Calculated properties

| crystal | symmetry | case | theory | remark | calculated bandgap [eV] | experiment |
|---|---|---|---|---|---|---|
| ordered Mg0.4Cd0.2Zn0.4Se | No. 44 | - | r²SCAN | - | 2.00 | - |
| ordered PbZr0.5Ti0.5O3 | No. 123 | - | AM05 | - | 2.24 | - |
| Ni3PtFe4 | No. 139 | - | GGA-PBEsol | - | 0.00 | - |
| InGaNAs | Pmm2 | -1% biaxial strain in the (100) plane | DFT-LDA | - | 0.00 | - |
| HgCd2SeTe2 | No. 156 | under biaxial strain of -0.75% in the (0001) plane | GGA-PBEsol | - | 0.00 | - |
| ordered MoS0.5SeTe0.5 | No. 156 | sheared by +4.5% between the [11-20] and [0001] axes | DFT-LDA | - | 0.42 | - |
| TiSiC2 | P3m1 | -1% biaxial strain in the (0001) plane | HSE | - | 1.81 | - |
| Cu2La | No. 191 | pressurized to 1 GPa | PBE+SOC | - | 0.00 | - |
| Al2Ag2CoTi | No. 38 | at the lattice parameters of TiCoPt2Al2 | GGA-PBE | - | 0.00 | - |
| fcc Ca | - | pressurized to 4 GPa | SCAN | - | 0.00 | Ca (fcc, Fm-3m) at ambient pressure: band gap 0 eV (a metal, no gap) |
| Al3P2As | No. 44 | - | DFT-LDA | - | 1.32 | - |
| WMo2N3 | Cmc21 | +1.5% biaxial strain in the (001) plane, other dimensions held | r²SCAN | - | 0.00 | - |
| PbSn | R-3m | +3% biaxial strain in the (10-10) plane, other dimensions held | GGA-PBE | - | 0.00 | - |
| ordered In0.75Al0.25As | No. 156 | - | HSEsol | - | 0.81 | - |
| Ag3CuCl2Br2 | R-3m | at 1 GPa | HSE | - | 1.77 | - |
| Sb2Se2Te | No. 166 | under biaxial strain of +3% in the (0001) plane | PBE+D3(BJ) | doubtful: the gap is so narrow that the bands may be crossed or inverted | 0.08 | - |